At the r2SCAN+rVV10 level, a top Al atom (originally bonded to 5 F) carrying 1 Cl (the surface has 1 F fewer) on α-AlF3(01-12) at its fivefold site (1.92 nm² cell) (remark: a state may be metastable) shows a Bader charge of the Al atom of 2.62 e, an outward displacement of the Al atom of 0.04 Å, a length of the Al atom's shortest bond to the surface of 1.74 Å and a number of the Al atom's remaining bonds to the surface of 4.
According to r2SCAN+rVV10, a top Al atom (originally bonded to 3 F and 3 O) carrying 3 acac (the surface has 3 F fewer) on fluorinated α-Al2O3 (0001) surface with an F coverage of 10.2 nm⁻² (surface: rebuilt, cell area: 1.37 nm²) (remark: a state may be metastable; crowded by its periodic images; the starting site has a lower form; the surface has many rebuilt forms, and lower ones may exist) has a Bader charge of the Al atom of 2.61 e, a total Bader charge of the ligands of -2.60 e, an outward displacement of the Al atom of -0.07 Å, a length of the Al atom's shortest bond to the surface of 1.86 Å and a number of the Al atom's remaining bonds to the surface of 3.